{"compound": "(001) CoRh4V4 surface", "space_group": "I4/mmm", "system": "7.3 Å thick", "method": "PBEsol", "density of states within about 0.2 eV of the Fermi level [states/eV per atom]": 1.365}
{"compound": "M-type lutetium tantalate", "method": "HSE06", "calculated widest gap near the Fermi level [eV]": 5.704, "calculated gap between filled and empty levels [eV]": 5.704}
{"compound": "Mo2Nb3Ta3W4", "space_group": "I4/mmm", "method": "BLYP", "density of states within about 0.4 eV of the Fermi level [states/eV per atom]": 0.721}
{"compound": "Ba2Rh3IrSn4", "space_group": "P-4m2", "system": "neutral Ir interstitial, 30-atom cell, from the pure elements", "method": "GAM", "remark": "doubtful: it includes the strain energy of another functional's geometry", "formation energy [eV]": 2.27}
{"compound": "BiGe2SbTe6", "space_group": "Cm", "method": "PET-OMat-S (machine-learned potential)", "transverse speed of sound in a polycrystal [km/s]": 1.594, "elastic Debye temperature [K]": 166.5}
{"compound": "Ni2B", "space_group": "Fm-3m", "method": "PBEsol", "density of states within about 0.4 eV of the Fermi level [states/eV per atom]": 0.404}
{"compound": "TiPtNiZn", "space_group": "I-4m2", "system": "neutral Pt vacancy, 32-atom cell", "method": "r2SCAN", "mean outward shift of the defect site's first shell of neighbours [Å]": -0.045, "largest shift of a host atom [Å]": 0.113}
{"compound": "TaNbMo2", "space_group": "Cmm2", "system": "(010) surface, 4.6 Å film", "method": "PBEsol", "calculated band gap [eV]": 0.00}
{"compound": "AlC2SbZr4", "space_group": "P-6m2", "method": "r2SCAN", "volume [Å³/atom]": 17.7}
{"compound": "(0001) AuPd2Sn4 surface", "space_group": "R-3m", "system": "9.2 Å thick", "method": "PET-OMAD-S (machine-learned potential)", "surface energy [J/m2]": 0.86}
{"compound": "AsGa4In4N7", "space_group": "Pm", "system": "Cd substitutional on Ga (Cd(Ga)) (site 2 of 4), 25% Cd doping", "method": "HSE06", "density of states within about 0.4 eV of the Fermi level [states/eV per atom]": 0.081}
{"compound": "AlF5Tl2", "space_group": "Cmcm", "system": "Cd substitutional on Tl (Cd(Tl)), substituted fraction x = 1/8", "method": "RS-DDH", "calculated gap between filled and empty levels [eV]": 3.300, "net spin moment of the cell [μB]": 1, "largest spin moment on one atom [μB]": 0.252}
{"compound": "Cs2K2HgAs2", "space_group": "R-3m", "system": "neutral Hg vacancy, 28-atom cell", "method": "DD-r²SCANH", "calculated gap between filled and empty levels [eV]": 1.141}
{"compound": "Al2InN4Y", "space_group": "I-4", "system": "neutral Al vacancy (V(Al)) (site 1 of 2), 40-atom supercell", "method": "HSE06", "calculated widest gap near the Fermi level [eV]": 0.766, "calculated gap between filled and empty levels [eV]": 0.763, "net spin moment of the cell [μB]": 3, "largest spin moment on one atom [μB]": 0.539}
{"compound": "BaCaIr2N2", "space_group": "P-4m2", "system": "neutral Ca-on-Ir antisite (Ca(Ir)), supercell size: 24 atoms, reference: pure elements", "method": "MACE-MPA-0 (machine-learned potential)", "formation energy [eV]": 0.26}
{"compound": "MgCdZn2O4", "space_group": "Amm2", "system": "Ni substituting for Zn, 1 in 8", "method": "PBEsol", "net spin moment of the cell [μB]": 2.073, "largest spin moment on one atom [μB]": 1.533}
{"compound": "(100) CdHg4Se2Te3 surface", "space_group": "I-4m2", "system": "6.8 Å thick", "method": "AM05", "surface energy [J/m2]": 0.24}
{"compound": "(11-20) Co3Ni2Pd surface", "space_group": "P-6m2", "system": "5.1 Å thick", "method": "HSE06", "remark": "doubtful: the run may have ended in a false, metastable or unconverged electronic or spin state", "magnetic moment [μB/atom]": 1.42}
{"compound": "(11-20) Al3As4Ga2P surface", "space_group": "R3m", "system": "6.0 Å thick", "method": "SCAN+rVV10", "calculated smallest direct gap [eV]": 0.668}
{"compound": "(10-10) Mg2NiSi surface", "space_group": "P63/mmc", "system": "10.6 Å thick", "method": "v2-sregTM", "density of states within about 0.4 eV of the Fermi level [states/eV per atom]": 0.364}
{"compound": "Ga7InP8", "space_group": "R3m", "system": "C substitutional on P (C(P)) (site 3 of 8), substituted fraction x = 1/24", "method": "r²SCAN+D3(BJ)-ATM+SOC", "remark": "doubtful: it includes the strain energy of another functional's geometry", "substitution energy [eV]": 2.92}
{"compound": "antimony telluride", "space_group": "Fdd2", "system": "Cd substitutional on Sb (Cd(Sb)), substituted fraction x = 1/12", "method": "r²SCAN-L", "remark": "doubtful: it includes the strain energy of another functional's geometry", "substitution energy [eV]": -0.57}
{"compound": "hexagonal CsAlF4", "space_group": "P-62m", "system": "Ga substituting for Al, 1 in 6", "method": "HSE06", "calculated widest gap near the Fermi level [eV]": 8.895, "calculated gap between filled and empty levels [eV]": 8.895}
{"compound": "MnNi2Al4", "space_group": "R-3m", "system": "Zn substituting for Ni, 1 in 8", "method": "HSE06", "largest spin moment on one atom [μB]": 3.652}
{"compound": "6H-SiC", "space_group": "P63mc", "system": "S substituting for C (site 1 of 3), 1 in 24", "method": "r2SCAN", "lattice constant a [Å]": 3.099, "lattice constant c [Å]": 15.23, "change in volume per atom [%]": 2.220}
{"compound": "CdHg3ZnSe5", "space_group": "Imm2", "system": "(010) surface, 8.5 Å film", "method": "r2SCAN", "electron affinity [eV]": 4.55}
{"compound": "AsNi2PPdRh", "space_group": "P4mm", "method": "r2SCAN", "density of states within about 0.4 eV of the Fermi level [states/eV per atom]": 0.455, "shear modulus (Hill average) [GPa]": 37.28, "Young's modulus (Hill average) [GPa]": 105.0, "elastic constant C11 [GPa]": 214.9, "elastic constant C12 [GPa]": 178.2, "elastic constant C13 [GPa]": 152.1}
{"compound": "VMn5Ga4", "space_group": "P4/mmm", "system": "(101) surface, 11.1 Å film", "method": "WC", "remark": "doubtful: it includes the strain energy of another functional's geometry", "surface energy [J/m2]": 2.21}
{"compound": "AlAs4In7P4", "space_group": "Cmm2", "system": "neutral P vacancy (V(P)) (next to 4 In), 32-atom supercell", "method": "LDA", "calculated gap between filled and empty levels [eV]": 0.000}
{"compound": "(001) Ca3Ir2Zn3 surface", "space_group": "Cmcm", "system": "7.4 Å thick", "method": "r2SCAN", "surface energy [J/m2]": 0.87}
{"compound": "TaNbRu5Co", "space_group": "P4/mmm", "system": "neutral Ru vacancy (next to 4 Nb and 8 Ru), 32-atom cell, from the pure elements", "method": "MACE-MPA-0 (machine-learned potential)", "formation energy [eV]": 2.36}
{"compound": "(11-20) Ca2SnTe3 surface", "space_group": "P-3m1", "system": "11.1 Å thick", "method": "HSE06", "calculated band gap [eV]": 1.26}